DFT results

Task: estimate the HSE06 ΔSCF result for a Ge atom (bonded to 1 F at 1.72 Å, 1 O at 1.85 Å and 2 Ge at 2.46 to 2.50 Å; bonded to the added F; 0.6 Å into the Ge from the interface) at a Ge dangling bond (backed by two Ge and one O) with added F (charge 0; 0.2 Å into the amorphous HfO2 from the interface) in a stack of HfO2 on Ge(001) (remark: atoms' shifts narrowly missed their lab check; one small model of the interface).
Answer: ΔE$_{B}$(Ge 2p) relative to the same atom in the defect-free system 0.62 eV

Q: What does r2SCAN ΔSCF give for a pair made of a substitutional C atom and a substitutional In atom in Ge (at the measured lattice, charge -1, atom: Ge with 1 C at 2.05 Å and 3 Ge at 2.48 to 2.51 Å, 2.1 Å from the defect) (remark: such values missed their lab check; one k-point can split like atoms by about 0.3 eV)?
A: The Ge 2p XPS chemical shift relative to the defect-free host is 0.11 eV, the initial-state component of the germanium 2p XPS chemical shift, referenced to the defect-free host is 0.03 eV and the final-state contribution to the Ge 2p core-level shift relative to the perfect crystal is 0.08 eV.